DFT results

At the r²SCAN+rVV10 level, TaW2Si6 (C222, No. 21) (remark: doubtful: it includes the strain energy of another functional's geometry) shows a formation energy per atom of -0.32 eV atom⁻¹.